r2SCAN+rVV10 run on C6H6AgBF4N4 (Pc) finished: elastic tensor component C11 = 39.2 GPa, elastic tensor component C12 = 6.3 GPa, elastic tensor component C13 = 24.3 GPa, elastic tensor component C22 = 28.6 GPa, elastic tensor component C23 = 6.6 GPa, elastic tensor component C33 = 25.2 GPa
r2SCAN+rVV10 run on Cs2SrCaBr6 (Fm-3m) finished: zz component of the Cs electric-field-gradient tensor in its principal axis system = 0.00 ×10²¹ V/m², zz component of the Sr electric-field-gradient tensor in its principal axis system = 0.00 ×10²¹ V/m², zz component of the Ca electric-field-gradient tensor in its principal axis system = 0.00 ×10²¹ V/m², zz component of the Br electric-field-gradient tensor in its principal axis system = 5.46 ×10²¹ V/m², Br quadrupolar asymmetry parameter η_Q = 0.00, absolute value of the nuclear quadrupole coupling constant of bromine = 40.8 MHz
DFT (r2SCAN) run on TiMoP (P-62m) finished: interband ε_2 at 0.5 eV = 35, interband ε_2 at 0.75 eV = 30, interband ε_2 at 1 eV = 21, interband ε_2 at 1.25 eV = 27, interband ε_2 at 1.5 eV = 26, interband ε_2 at 2 eV = 40
r2SCAN+rVV10 shifted to the HSE06 gap run on RbCaAs (P4/nmm) finished: refractive index extrapolated to infinite wavelength = 2.36, high-frequency dielectric constant ε_∞ = 5.55, optical constant n at 589 nm = 2.67, optical birefringence (λ → ∞) = 0.022, double refraction for 589 nm light = 0.018, photon energy hν at the 1 per micron onset of direct absorption = 2.42 eV
DFT (r2SCAN) run on Pt5Al2Si (Pbam) finished: lightness in the CIE L*a*b* color space = 76, CIE 1976 a* coordinate = 0.00, yellowness (b*) = 2, chroma C* = 2
DFT (r2SCAN) run on Sr2AgAu3As4 (P-4m2) finished: interband ε_2 at 0.5 eV = 31, interband ε_2 at 0.75 eV = 24, interband ε_2 at 1 eV = 15, interband ε_2 at 1.25 eV = 12, interband ε_2 at 1.5 eV = 14, interband ε_2 at 2 eV = 11
r2SCAN+rVV10 shifted to the HSE06 gap run on BiUSe4 (C2/m) finished: refractive index extrapolated to infinite wavelength = 3.04, high-frequency dielectric constant ε_∞ = 9.24, optical constant n at 589 nm = 3.66, optical birefringence (λ → ∞) = 0.551, double refraction for 589 nm light = 0.822, photon energy hν at the 1 per micron onset of direct absorption = 1.82 eV
DFT (r2SCAN) run on Au2AgIn (I-4m2) finished: average interband contribution to Im(ε) in the 800–2500 nm range = 42